| crystal | method | titanium-carbon distance in the activated complex (bond being broken) [Å] | modulus of the imaginary harmonic frequency of the transition structure on a rigid slab [cm⁻¹] | Q_ads^TS (Bader, net) [e] | ΔE_ZPE‡ for the forward reaction [eV] |
|---|---|---|---|---|---|
| splitting of Ti(C2H5)F3* into TiF3* and C2H5* on Al-terminated γ-TiAl(110) | rev-vdW-DF2 | 3.70 | 87 | -2.27 | -0.08 |
| the reaction Ti(CH3)Cl2* → TiCl2* + CH3* on Si-terminated C49-TiSi2(021) (axes a < c < b) | rev-vdW-DF2 | 3.02 | 28 | -0.37 | -0.03 |
| splitting of Ti(CH3)2* into Ti(CH3)* and CH3* on the Al3Ti(110) surface with aluminum as the outermost layer | rev-vdW-DF2 | 3.77 | 29 | -0.86 | -0.02 |